When La2GeMoO8 (I-4) is calculated with DFT (r2SCAN), the lattice constant a is 5.292 Å, the lattice constant c is 11.70 Å, the density is 5.821 g/cm³, the mean distance to the nearest neighbour is 1.899 Å, the shortest distance from Ge to its first shell of neighbours is 1.782 Å and the longest distance from Ge to its first shell of neighbours is 1.782 Å.

We ran hybrid DFT (HSE06) on cubic AsK<sub>2</sub>Na (F-43m) and found that its density is 2.521 g/cm³, its mean distance to the nearest neighbour is 3.352 Å, its lattice constant a is 7.742 Å and its mean distance from the As site to its 8 nearest neighbours is 3.352 Å.

When NbMo2Si6 (C222) (+1% biaxial strain in the (001) plane) is calculated with DFT (r2SCAN), the volume is 13.9 Å³/atom.

When B19 IrW is calculated with HSE12+SOC (remark: without LO-TO splitting), the highest zone-center phonon is 190 cm-1.

When rhombohedral F<sub>6</sub>PdRu (R-3) is calculated with SevenNet-0 (machine-learned potential), the volume is 14.2 Å³/atom.

When rhombohedral Al<sub>2</sub>In<sub>3</sub>P<sub>2</sub>Sb<sub>3</sub> (R3m) (on the lattice of In3Ga2P2Sb3) is calculated with DFT (r2SCAN), the lowest optical phonon at the zone centre (negative if imaginary) is 29.27 cm⁻¹.

When triclinic AgCuO<sub>10</sub>Te<sub>4</sub> (P-1) is calculated with HSE06+D3(BJ) (remark: doubtful), the hole mass (harmonic mean over directions) is 1.280 m_e.

We ran DD-r2SCANH on Li2Ga2STe3 (C2) and found that its calculated smallest direct gap is 3.156 eV.

We ran DFT (r2SCAN) on monoclinic MgPb<sub>2</sub>S<sub>2</sub>SnTe<sub>2</sub> (P2/m) and found that its density is 6.425 g/cm³, its mean distance to the nearest neighbour is 2.980 Å, its lattice constant a is 7.524 Å, its lattice constant b is 4.260 Å, its lattice constant c is 7.552 Å and its β of the conventional cell is 110.6 °.

When tetragonal CdMgY<sub>2</sub> (P4mm) is calculated with AM05, the volume is 26.2 Å³/atom.

We ran hybrid DFT (HSE06) on monoclinic Ag<sub>2</sub>Cs<sub>3</sub>KSb<sub>2</sub> (Pm) and found that its calculated band gap is 1.64 eV.

We ran hybrid DFT (HSE06) on HfAu3S4 (P-43m) and found that its volume is 27.3 Å³/atom.

We ran SCAN+rVV10 on trigonal BiCdF<sub>6</sub>Li (P3) and found that its calculated smallest direct gap is 5.410 eV.

We ran DFT (PBEsol) on cubic GaZr<sub>3</sub> (Pm-3n) and found that its bulk modulus is 109 GPa.

When tetragonal GaIn<sub>5</sub>Rh<sub>4</sub>Ru<sub>2</sub> (I4mm) (+2% uniaxial strain along [110]) is calculated with r2SCAN+rVV10, the volume is 15.9 Å³/atom.

When tetragonal CuNbNi (I4mm) is calculated with hybrid DFT (HSE06) (remark: doubtful: the k-mesh, or the interpolation on it, may be too coarse), the density of states within about 0.2 eV of the Fermi level is 0.153 states/eV per atom and the mean Fermi velocity is 2.917 10⁵ m/s.

When AlHf<sub>2</sub>N MAX phase (P6<sub>3</sub>/mmc) is calculated with OFR2, the formation energy is -1.22 eV/atom.

We ran DFT (r2SCAN) on rhombohedral HfP<sub>2</sub>Y (R-3m) and found that its volume is 20.0 Å³/atom.

We ran OFR2 on In2MnZnF6 (Fm-3m) (+1% biaxial strain in the (110) plane) and found that its magnetic moment is 0.50 μB/atom.

When orthorhombic Hg<sub>3</sub>S<sub>2</sub>Se (Imm2) (on the lattice of Cd3S2Se) is calculated with vdW-DF3-opt1, the calculated band gap is 0.00 eV.

We ran PET-OMat-S+D3(BJ) (machine-learned potential) on tetragonal P<sub>2</sub>PbZn (I-42d) (+3% biaxial strain in the (001) plane, other dimensions held) (remark: without LO-TO splitting) and found that its highest zone-center phonon is 311 cm-1.

When rhombohedral HgMg<sub>4</sub>Te<sub>5</sub> (R3m) is calculated with hybrid DFT (HSE06), the electron effective mass is 0.14 m_e.

When CdBeSSe (P-4m2) is calculated with r2SCAN+D4, the hole mass (harmonic mean over directions) is 0.417 m_e.

When rhombohedral IrTa<sub>2</sub>Ti<sub>3</sub> (R-3m) is calculated with HISS, the density of states within about 0.4 eV of the Fermi level is 0.459 states/eV per atom.